Calculated properties

Q: What does ωB97M-V//ωB97X-D3(BJ) give for the pre-abstraction complex for TiCl4 + SiCl3 → TiCl3 + SiCl4 (gas phase) (doublet state) (remark: not checked against measurements)?
A: The enthalpy at 298 K relative to the separated reactants is -15.0 kJ/mol.

Task: estimate the scalar-relativistic ωB97M-V result for a two-atom system of uncharged O and Bi in free space (spin-polarized (unrestricted), lowest state found) (remark: unlike r2SCAN's).
Answer: net number of unpaired spins (0.9 Å apart) 1

Q: What does r2SCAN + Landauer transport give for interstitial C at the asymmetric 35.4° grain boundary (1 -4 1)/(-11 -4 5) (Σ27) in bcc W (site ranked 2 of 77 from the most stable by a learned potential, 0.78 solute atoms per nm²) (remark: this method missed its lab check on pure metals' clean boundaries)?
A: The specific resistance added to the clean boundary's is 0.139 fΩ m², the specific resistance is 1.59 fΩ m², the mean electron reflection probability (incident from the (1 -4 1) grain) is 58.2 %, the mean electron reflection probability (incident from the (-11 -4 5) grain) is 57.2 % and the Landauer conductance per area is 0.3625 ×10¹⁵ S/m².

Q: What does r2SCAN give for an As-on-O substitution (As_O) in rock-salt magnesium oxide (neutral charge state with 1 unpaired electron)?
A: The displacement of As from the lattice site is 0.00 Å.

Q: What does B2GP-PLYP-D3(BJ)//ωB97X-D3(BJ) give for gaseous Ni(MeCp) (name: (methylcyclopentadienyl)nickel)?
A: The vertical ionization energy is 7.16 eV.

Q: What does a mean-field microkinetic model on r2SCAN+rVV10//rev-vdW-DF2 (worse than guessing on published processes) give for thermal IrSi ALD on IrSi(011) (Si termination, b < a < c) with IrCl3 as the precursor and Si2Cl6 followed by H2 as co-reactants (doses: 10 Pa for 2 s then 100 Pa for 10 s then 100 Pa for 10 s, with 5 s purges) (remark: this model missed its lab check; growth from the precursor alone may be false; some by-products' volatility is assumed; saturation is unsure, as dense layers rebuild the surface; no growth of IrSi; that may be false, as this functional puts deposition too far uphill; not yet steady)?
A: The net Ir growth per cycle (100 °C) is 0.074 atoms/nm² and the net Si growth per cycle (100 °C) is 0.00 atoms/nm².

Q: What does r2SCAN+rVV10 give for nitrogen-doped polar orthorhombic HfO2 (space group Pca2_1), N on 3.12% of anion sites, compensating V_O on 1.56% of O sites (Hf32O61N2 supercell, +2% biaxial strain in the (111) film plane, monodomain, long axis in direction 1 and fluorite-referenced polarization in direction 3) (remark: not checked against measurements)?
A: The piezoelectric constant e33 is -1.19 C/m², the piezoelectric constant e31 is -2.27 C/m², the piezoelectric constant e32 is -1.51 C/m², the piezoelectric constant e15 is -0.40 C/m² and the piezoelectric constant e24 is 0.57 C/m².

Task: estimate the RPBE on rescaled rev-vdW-DF2 geometries result for Co/Si-terminated CoSi(100) with one Co atom 3.0 Å below the surface replaced by Mo (remark: the same calculation in rev-vdW-DF2 missed its lab check on pure metals).
Answer: segregation energy (from the like site 4.3 Å deep, negative if this site is favored) -0.20 eV

Task: estimate the PBE0-D3(BJ)//ωB97X-D3(BJ) result for the gas-phase dissociative electron attachment e⁻ + Zr(OMe)4 → Zr(OMe)3 + OCH3⁻ (remark: not checked against measurements).
Answer: thermochemical threshold energy at 0 K 3.27 eV

Task: estimate the CCSD(T)//ωB97X-D3(BJ) result for the reaction CH3F(g) → CH2F(g) + H(g) (remark: not checked against measurements).
Answer: bond dissociation energy at 0 K 4.29 eV

Q: What does optB88-vdW//rev-vdW-DF2 give for the reaction H2* → 2 H* on Rh(111) precovered with 2.5 (EtCp) per nm² (1.57 nm² cell) (remark: not checked against measurements; an adsorbed state may be short-lived; it may split as it lands)?
A: The reaction energy (each species adsorbed separately) is -0.61 eV.

Q: What does CCSD(T)//ωB97X-D3(BJ) give for vapor-phase Ge(SH) splitting into one germanium atom and SH (remark: not checked against measurements; an atom's spin-orbit lowering may be too small)?
A: The bond dissociation energy at 0 K is 3.27 eV.

Task: estimate the transition-state theory on optB88-vdW//r2SCAN+rVV10 result for methoxytrimethylsilane adsorbed on amorphous HfO2 with 6.7 OH per nm² (1.19 nm² cell, gas at 10 Pa) (remark: not checked against measurements; one patch of a glass that a learned potential made).
Answer: log10 of the equilibrium fractional coverage by the intact molecule, ignoring reactions (250 °C) -2.8

Q: What does harmonic transition-state theory on RPBE//rev-vdW-DF2 give for CCHCH2CCCHCHC* dissociation into CCH2CHC* and CCHCHC* on Ir(111)?
A: The log10 of the forward rate constant in s⁻¹ (200 °C) is -2.7, the log10 of the forward rate constant in s⁻¹ (300 °C) is 0.2, the log10 of the forward rate constant in s⁻¹ (400 °C) is 2.1 and the log10 of the backward rate constant in s⁻¹ (300 °C, per site at unit coverages) is 0.5.

Q: What does RPBE ΔSCF on r2SCAN+rVV10 geometries give for a Cl atom (bonded to Ta) of intact adsorbed TaCl5 on pristine Ru(0001) (areal coverage of 0.99 per square nanometer) (remark: not checked against measurements; a charge-transfer final state, so the main line may lie higher)?
A: The core-level Cl 2p3/2 binding-energy shift (relative to Cl bonded to Ta in gaseous TaCl5, 2.27 Å from its heavy neighbour, after adding the adsorbate-free surface's work function) is -3.44 eV.

Q: What does r2SCAN with semicore states give for an O atom (bonded to 1 In, 1 Ga and 1 Zn at 1.83 to 2.04 Å) in amorphous In-Ga-Zn-O (In:Ga:Zn = 1:3:2) (pristine structure from quench run 5) (remark: such values missed their lab check; a learned potential made the glass)?
A: The quadrupole coupling C_Q of ¹⁷O is -4.60 MHz.

Q: What does RPBE//r2SCAN+rVV10 give for the reaction GaI2* + F* → Ga vacancy + GaFI2(g) at a top Ga atom (originally bonded to 5 F) on fivefold site on the (01-12) surface of GaF3 (cell area 2.01 nm²) (remark: not checked against measurements; a state may be metastable)?
A: The desorption energy of the etch product is 0.59 eV.

Task: estimate the PBEsol result for the band of the rock of NH2 bonded to Si (4 modes per cell) on Si(100)-(2×1) with 0.5 ML NH2 and 0.5 ML H (one of each on every dimer, NH2 all on one side of the row) (simulation cell of 1.2 nm²) (remark: not checked against measurements).
Answer: infrared intensity (per cell, field normal to the surface) 0.1 km/mol

Task: estimate the r2SCAN-D4//ωB97X-D3(BJ) result for the gas-phase ion-pair formation e⁻ + SnCl2(PMe3) → SnCl2⁻ + PMe3⁺ + e⁻ (remark: not checked against measurements).
Answer: thermochemical threshold energy at 0 K 7.03 eV

Q: What does harmonic transition-state theory on optB88-vdW//rev-vdW-DF2 give for *MoO(NH2) → *Mo(NH)(OH) on β-Mo2N(001) (Mo/N termination) (remark: the same calculation in rev-vdW-DF2 missed its lab check on barriers; a much lower path may exist)?
A: The log10 of the forward rate constant in s⁻¹ (200 °C) is -13.5, the log10 of the forward rate constant in s⁻¹ (300 °C) is -8.8, the log10 of the forward rate constant in s⁻¹ (400 °C) is -5.6 and the log10 of the backward rate constant in s⁻¹ (300 °C) is -4.2.

Task: estimate the transition-state theory on RPBE with r2SCAN+rVV10's prefactor result for a single Mo adatom on Cu(100) with In in a quarter of its top layer (remark: not checked against measurements; the adatom is metastable, as it's lower once it enters or rearranges the surface; the adatom is partly embedded, or the surface buckles under it; functionals disagree on its spin; the added element's arrangement is assumed; the prefactor is assumed, and may be tenfold off).
Answer: rate per path of exchange with a surface atom (25 °C) 3.1e+09 s⁻¹, rate per path of exchange with a surface atom (100 °C) 1.2e+10 s⁻¹ and rate per path of exchange with a surface atom (250 °C) 5.2e+10 s⁻¹

Task: estimate the r2SCAN result for V_O filled by one H in low-density amorphous InGaZnO4 (mass density 5.53 g/cm³) (q = -1, H–Ga = 1.58 Å, nearest O at 2.50 Å from H) (remark: a learned potential made the glass; this method's wavenumbers just missed their lab check).
Answer: highest harmonic wavenumber of H 1820 cm-1 and Bader charge of H -0.45 e

Task: estimate the BEEF-vdW on rescaled rev-vdW-DF2 geometries result for Cu in place of one Zr atom 4.6 Å below the Si-terminated ZrSi2(021) surface (axes c < a < b, Cu relaxes off the site) (remark: the same calculation in rev-vdW-DF2 missed its lab check on pure metals).
Answer: substitution energy (Cu taken from solid Cu, Zr returned to solid Zr) 3.92 eV

Task: estimate the HSE06 on r2SCAN geometries result for an O atom (bonded to 3 In and 1 Zn; 3.66 Å from the defect) at interstitial H (charge -1; as a hydroxyl; nearest metals In at 2.3 Å, In at 2.7 Å, Zn at 2.8 Å, In at 2.8 Å and Zn at 3.0 Å) in amorphous In-Zn oxide (In:Zn = 1:1) (remark: such values missed their lab check; a learned potential made the glass; it may ionize in a larger cell; metals trap two of the electrons, and in HSE06 such forms are almost never as stable as charge +1; includes a lasting rearrangement of the glass).
Answer: quadrupole coupling C_Q of ¹⁷O 2.54 MHz

Task: estimate the rev-vdW-DF2 on r2SCAN+rVV10 geometries result for one CO molecule in bond-switching model of amorphous SiO2 at normal density (remark: not checked against measurements; the glass is a bond-switching model).
Answer: barrier to permeation (highest point of the easiest path through the glass, relative to the free gas, median over 5 cells) 0.76 eV and barrier to diffusion (highest point of the easiest path through the glass, relative to the lowest site, median over 5 cells) 0.99 eV

Task: estimate the r2SCAN-D4//ωB97X-D3(BJ) result for the gas-phase ion-pair formation e⁻ + Mg(NH2)(OiPr) → Mg(NH2)⁻ + OiPr⁺ (rearranged) + e⁻ (remark: not checked against measurements).
Answer: thermochemical threshold energy at 0 K 8.66 eV

Task: estimate the rev-vdW-DF2 result for an ordered monolayer of the amine C18H39N (R-NH2 → RNH2*, R = octadecyl) on bare anatase TiO2(101) slab (molecules packed at 5.17 per nm², 2 to a cell) (remark: not checked against measurements).
Answer: reaction energy per molecule (from the uncoated surface and the gas, negative if favourable) -2.53 eV and reaction energy per area (from the uncoated surface and the gas, negative if favourable) -13.1 eV/nm²

Q: What does CCSD(T)//ωB97X-D3(BJ) give for the gas-phase dissociative ionization e⁻ + InMe(OAc) → In(OAc)⁺ + CH3 + 2 e⁻ (remark: not checked against measurements)?
A: The thermochemical threshold energy at 0 K is 9.54 eV.

Task: estimate the r2SCAN ΔSCF on r2SCAN+rVV10 geometries result for a surface Ru atom (bonded to 6 Al and 4 Ru, and to C and O of the adsorbate; 0.2 Å above the adsorbate-free surface's top heavy atom) beside intact adsorbed CO2 on bare, unpassivated (110) RuAl (areal coverage of 1.00 per square nanometer) (remark: its lab check passed, but had no case like this).
Answer: core-level Ru 3d5/2 binding-energy shift (relative to the substrate's own line) 0.45 eV, initial-state part of the Ru 3d5/2 shift (relative to the substrate's own line) 0.49 eV and final-state (screening) part of the Ru 3d5/2 shift (relative to the substrate's own line) -0.04 eV

Q: What does r2SCAN+rVV10 give for acetylacetone (enol) adsorbed on bare θ-TaN(0001), ending in Ta (non-dissociative adsorption, θ = 1.12 nm⁻²) (remark: the surface is metastable, as it has a lower form)?
A: The net Bader charge on the adsorbate is -1.84 e and the work function change on adsorption is -1.54 eV.

Task: estimate the r2SCAN with a full core hole result for an O atom (neighbours Zn at 2.02 Å (which has 4 O), Zn at 2.03 Å (4 O), Zn at 2.08 Å (4 O), In at 2.17 Å (6 O)) in non-crystalline In-Zn oxide of metal composition In:Zn = 1:3 (quenched, defect-free, sample ID 4, 1 eV broadening applied, energy calibrant: measured ZnO peak) (remark: such values missed their lab check; a learned potential made the glass).
Answer: onset of the O K-edge absorption (where the cross-section reaches 0.25 Mb) 531.94 eV, centroid of the O K-edge absorption (over 528 to 548 eV) 538.34 eV, peak energy of the O K-edge absorption (1st of 3 peaks) 534.2 eV, peak energy of the O K-edge absorption (2nd of 3 peaks) 537.9 eV and peak energy of the O K-edge absorption (3rd of 3 peaks) 545.5 eV

Q: What does r2SCAN with semicore states give for an In atom (bonded to 5 O at 2.06 to 2.21 Å) in amorphous In-Ga-Zn-O (In:Ga:Zn = 4:2:3) (pristine structure from quench run 5) (remark: such values missed their lab check, which had only other elements; a learned potential made the glass)?
A: The quadrupole coupling C_Q of ¹¹⁵In is 137 MHz.